Calculated properties

When the band of the O-H stretch of weakly hydrogen-bonded OH bonded to Ga (one mode per cell) at the reacting site before the step O-H* + O-SiH2(NHtBu)* → (O)2SiH2* + tBuNH2 (earlier: SiH2(NHtBu)2 binds at O-H and loses NHtBu as tBuNH2) on amorphous InGaZnO4 with 6.9 OH/nm² (1.2 nm² per periodic cell) is calculated with r2SCAN+rVV10 (remark: such values missed their lab check in r2SCAN+rVV10; one small patch, and a learned potential made the glass), the harmonic vibrational frequency is 3817 cm⁻¹ and the harmonic band position after H → D exchange is 2778 cm⁻¹.

When a Si dangling-bond site backed by three C and substituted with P, near the Al2O3/4H-SiC(0001) interface (0.9 Å deep in 4H-SiC, interface 1, Si-face (0001) 4H-SiC/Al2O3) is calculated with TASK (remark: one site in one model; shallow levels aren't counted), the stable charge state q at EF = EV (4H-SiC) is 1 e and the q at EF = E_CBM (4H-SiC) is 0.00 e.

When the dissociation of aqueous [Hf(C2H5NO2)(OH)2(H2O)3]²⁺ into [Hf(C2H4NO2)(OH)2(H2O)3]⁺ and H⁺ (ligand, in any protonation state: glycinate) is calculated with ωB97M-V/SMD//B3LYP-D4 with 12 explicit outer waters plus a DLPNO-CCSD(T) correction found without them (remark: the same calculation in ωB97M-V/SMD missed its lab check; the method's mean absolute error on like measurements is 1.9 log units), the acid ionization constant (pK_a) at 25 °C is 4.6.

When an F atom (in C5HF6O2; bonded to C, and to Y of the surface) of reacted hexafluoroacetylacetone (enol) (split into C5HF6O2 (on Y) and H (on O)) on clean (111) facet of bixbyite-structured Y2O3 (0.52 nm⁻² coverage) is calculated with HSE06 ΔSCF on r2SCAN+rVV10 geometries (remark: its lab check passed, but had no case like this; other products may be lower), the binding energy Eb of the fluorine 1s level with respect to the vacuum level of the surface without adsorbates (calibrated to one measured line) is 693.84 eV.